At the HSE06 on r2SCAN geometries level, an O atom (bonded to 2 In and 2 Ga; 3.62 Å from the defect) at an O vacancy (charge +2; the missing O was bonded to 3 In and 1 Zn; nearest metals In at 2.3 Å, In at 2.3 Å, Zn at 2.5 Å, In at 2.5 Å and Ga at 3.4 Å) in amorphous In-Ga-Zn-O (In:Ga:Zn = 3:2:1) (remark: such values missed their lab check; a learned potential made the glass; includes a lasting rearrangement of the glass) shows a ¹⁷O C_Q of -1.55 MHz. At the rev-vdW-DF2 with spin-orbit coupling level, a bilayer of WSSe (Se-W-S from the bottom) on WSSe (S-W-Se from the bottom) in AbA BcB stacking (under a vertical pressure of 4 GPa, sites lettered from the bottom, anions in capitals) (remark: not checked against measurements) shows an energy difference between the two topmost valence bands at K of 112 meV and an atom-averaged electrostatic potential of the upper layer minus that of the lower layer of -74.7 mV.